otherwise bare GaN(10-10), reaction SiH3* + H* → SiH2* + H2(g) (elimination from an adsorbed fragment; the group's H leaves with the other site's H) at two bonded surface atoms (Ga-H and N-SiH3), lateral cell area of 1.32 nm² | HSE06-D3(BJ)//r²SCAN+rVV10 (remark: not checked against measurements) | reaction barrier 2.14 eV | E_b,rev referenced to the adsorbed products 0.07 eV | max(E_j − E_i) over all states i and later states j of the reaction path, including the desorbed state 2.36 eV
the reaction PH* → H* + P* on Ni-terminated δ-Ni2Si(100) (axes b < a < c) | rev-vdW-DF2 (remark: this method missed its lab check) | barrier height from the adsorbed reactant to the transition state 0.10 eV
gas-phase dissociative electron attachment e⁻ + VO(OiPr) → VO + OiPr⁻ | ωB97M-V//ωB97X-D3(BJ) (remark: not checked against measurements) | thermochemical threshold at 0 K 2.36 eV
gaseous SiFI2, name: fluorodiiodosilyl radical | ωB97M-V//ωB97X-D3(BJ) | adiabatic ionisation potential (AIP) 7.52 eV
ruthenium (#194), interstitial P (P(i)) diffusion, in the (001) plane, where transport is slowest | r²SCAN + harmonic transition-state theory (remark: not checked against measurements; the small cell strains the interstitial, raising its energy; the small cell strains the saddle, raising its energy; most of the impurity would be trapped at vacancies, so a measured diffusivity would be lower) | base-10 logarithm of the diffusivity D (m²/s) at 100 °C -19.8 | base-10 logarithm of the diffusivity D (m²/s) at 400 °C -13.7 | base-10 logarithm of the diffusivity D (m²/s) at 800 °C -10.8 | Arrhenius activation energy E_a of diffusion at 400 °C 1.01 eV | log10 of the diffusion pre-exponential factor D_0 (m²/s) at 400 °C -6.1
InGaZnO4 in the amorphous state, Zn atom (bonded to 5 O; 2.51 Å from the defect) at interstitial H (charge +1; as a hydroxyl; nearest metals Ga at 2.4 Å, Zn at 2.5 Å, Zn at 2.7 Å, Zn at 2.8 Å and Ga at 2.9 Å) | r2SCAN meta-GGA (remark: not checked against measurements; a learned potential made the glass; includes a lasting rearrangement of the glass; without the cell's charged background, about 0.2 eV higher per unit of positive charge; with the core hole its sign may differ) | initial-state Zn 1s core-level shift (CLS) from the mean Zn binding energy in the defect-free film -0.08 eV | initial-state ΔBE(Zn 1s) vs. the same atom without the defect 0.07 eV
atomic Br adsorbed on Si-terminated C49-TiSi2(021) (axes a < c < b) | rev-vdW-DF2 | change in zero-point energy upon adsorption 0.02 eV | adsorbate net charge from Bader charge analysis -0.60 e | work-function difference between the surface with and without the adsorbate, one adsorbate per 1.36 nm² -0.10 eV | ω_max of the adsorbate (harmonic) 174 1/cm
*SiIN(C(CH3)(NCH3))(CH3) → *Me-amd + *SiI on CoSi(100) (Co/Si-term.), Me-amd: N,N'-dimethylacetamidinate | harmonic transition-state theory on rev-vdW-DF2 (remark: this method missed its lab check on barriers; close to its periodic image, so may depend on the cell's size) | log10 k_b (s⁻¹ per site, unit coverages) at 300 °C 7.0
amorphous SiO2 with a surface OH density of 4.1 nm⁻², band of the bend of OH bonded to Si (mixed with the Si-O stretch of OH bonded to Si; motion of the slab's own bonds; the 4th highest in wavenumber of 4 such; one mode per cell) at the reacting site before the step O-H* + Hf(NEtMe)4 → O-Hf(NEtMe)3* + HNEtMe, A_cell = 1.5 nm² | r²SCAN+rVV10 (remark: not checked against measurements; one small patch, and a learned potential made the glass; less sure, as it couples to atoms that were held) | infrared band strength per cell for out-of-plane polarisation 14 km/mol
a-In–Ga–Zn–O with cation ratio In:Ga:Zn = 1:3:2, Ga atom (neighbours O at 1.89, 1.98, 2.06 and 2.18 Å; H at 1.65 Å; nearest metal Zn at 2.81 Å; 1.65 Å from the defect) at interstitial H (charge -1; as H on metal; nearest metals Ga at 1.6 Å, Zn at 2.0 Å, Ga at 2.6 Å, Ga at 2.9 Å and Ga at 3.0 Å) | LAK on r²SCAN geometries (remark: such values missed their lab check; a learned potential made the glass; usually not the lowest form at this charge) | ⁷¹Ga C_Q 25.5 MHz | asymmetry η_Q of the quadrupole coupling tensor 0.48
gaseous SnHBr2, name: dibromohydridotin | ωB97M-V without VV10//ωB97X-D3(BJ) | permanent electric dipole moment 2.24 D
cyclo[C(CH2CH3)CH2CH2CH2CH2]* → cyclo[C(CH2CH3)CH2CH2CH2CH]* + H* on Mo(110) | harmonic transition-state theory on r²SCAN+rVV10//rev-vdW-DF2 (remark: the same calculation in rev-vdW-DF2 missed its lab check on barriers) | log10 of the forward rate constant in s⁻¹ at 200 °C 12.2 | log10 of the forward rate constant in s⁻¹ at 300 °C 12.4 | log10 of the forward rate constant in s⁻¹ at 400 °C 12.5 | log10 k_b (s⁻¹ per site, unit coverages) at 300 °C 3.6
isolated system of one neutral calcium atom and one neutral chromium atom, lowest-energy state found, with respect to the isolated atoms | scalar-relativistic CCSD(T) (remark: not checked against measurements) | energy relative to the separated atoms at R = 1.2 Å 30.79 eV | energy relative to the separated atoms at R = 1.3 Å 20.37 eV | energy relative to the separated atoms at R = 1.4 Å 13.65 eV | energy relative to the separated atoms at R = 1.5 Å 9.378 eV | energy relative to the separated atoms at R = 1.6 Å 6.789 eV | energy relative to the separated atoms at R = 1.8 Å 5.216 eV
CHCCH(a) → CHC(a) + CH(a) on the iridium (111) surface | harmonic transition-state theory on RPBE//rev-vdW-DF2 | log10 of the forward rate constant in s⁻¹ at 200 °C 0.1 | log10 of the forward rate constant in s⁻¹ at 300 °C 2.4 | log10 of the forward rate constant in s⁻¹ at 400 °C 4.0 | log10 k_b (s⁻¹ per site, unit coverages) at 300 °C 0.9
amorphous In-Ga-Zn oxide (In:Ga:Zn = 1:1:2), O atom (bonded to 1 In and 2 Ga at 1.84 to 2.05 Å), defect-free, quenched sample 1 | LAK on r²SCAN geometries (remark: such values missed their lab check; a learned potential made the glass) | ¹⁷O NMR quadrupolar coupling parameter C_Q 5.43 MHz
one Hf atom on free-standing monolayer 1H-MoSe2 with one Se vacancy in the upper face, where it lands from above, in a periodic sheet of 80 atoms | HSE06+rVV10 on r²SCAN+rVV10 geometries | HOMO level, with the atom-side vacuum level as zero -5.42 eV | LUMO energy referenced to vacuum at the atom-bearing face -3.64 eV